Simulation summary

When substitutional Cr on the Pt site in freestanding 1T-PtSe2 monolayer is calculated with HSE06 (remark: such sites, shapes and spins missed their lab check), the nearest-neighbour Cr–Se distance in charge state 0 is 2.54 Å, the Bader charge on Cr (q = 0) is 1.24 e, the total magnetic moment (spin only) in charge state -1 is 3 μB, the nearest-neighbour Cr–Se distance in charge state -1 is 2.55 Å and the Bader charge on Cr (q = -1) is 1.27 e.

We ran r2SCAN+rVV10 on an interstitial Cr atom in GeAsSe (Pnna) (remark: this charge state isn't settled) and found that its nearest-neighbour Cr–Se distance, charge state +2 is 2.58 Å, its nearest-neighbour Cr–Se distance, charge state +1 is 2.54 Å, its nearest-neighbour Cr–Se distance, charge state 0 is 2.53 Å, its nearest-neighbour Cr–Se distance, charge state -1 is 2.53 Å, its nearest-neighbour Cr–Se distance, charge state -2 is 2.47 Å and its nearest-neighbour Cr–Se distance, charge state -3 is 2.42 Å.

We ran HSE06 on substitutional Cr on the W site in freestanding 2H-WSe2 monolayer (remark: such sites, shapes and spins missed their lab check) and found that its nearest-neighbour Cr–Se distance in charge state +1 is 2.46 Å, its Bader charge on Cr (q = +1) is 1.07 e, its nearest-neighbour Cr–Se distance in charge state 0 is 2.48 Å, its Bader charge on Cr (q = 0) is 1.07 e, its nearest-neighbour Cr–Se distance in charge state -1 is 2.44 Å and its Bader charge on Cr (q = -1) is 1.10 e.

We ran r2SCAN+rVV10 on Cr at the Ge position in cristobalite-like GeSe2 (I-42d) and found that its nearest-neighbour Cr–Se distance, charge state +1 is 2.29 Å, its displacement of Cr from the lattice site in charge state +1 is 0.01 Å, its nearest-neighbour Cr–Se distance, charge state 0 is 2.31 Å, its displacement of Cr from the lattice site in charge state 0 is 0.02 Å, its nearest-neighbour Cr–Se distance, charge state -1 is 2.38 Å and its displacement of Cr from the lattice site in charge state -1 is 0.21 Å.